Simulation summary

compound & symmetry & system & functional & electron work function [eV] & measured \\
\hline
WC-type WN & - & (11-20) face, t$_{film}$ = 10.0 Å & vdW-DF-C09 & 4.34 & WN (phase not stated): work function 5 eV \\
TaW & #65 & (010) face, t$_{film}$ = 4.6 Å & GGA-PBEsol & 4.80 & - \\
NbMoSe4 & Cm & sheet, 1 layer & LDA & 5.76 & - \\
Pt$_2$GeSi & #26 & (010) face, t$_{film}$ = 12.2 Å & LDA & 4.85 & - \\
Zr$_2$CN & #166 & (10-10) face, t$_{film}$ = 5.7 Å & GGA-PBE & 3.32 & - \\
NbSSe & #164 & isolated sheet, 2-layer slab & PBE+D3(BJ) & 5.59 & - \\
rock salt HfC & #225 & (110) face, t$_{film}$ = 4.9 Å & GGA-PBE & 3.67 & HfC (Fm-3m): work function 3.4 eV \\
SrPd$_2$As$_2$ & #139 & (100) face, t$_{film}$ = 4.4 Å & r²SCAN & 3.81 & - \\